When the (011) surface of CaPdCu [Imma, No. 74] is calculated with r²SCAN, the work function φ is 2.91 eV. When the (11-22) surface of Mn5Si3-type Zr₅Si₃ [P6₃/mcm, No. 193] is calculated with r²SCAN, the work function φ is 3.64 eV.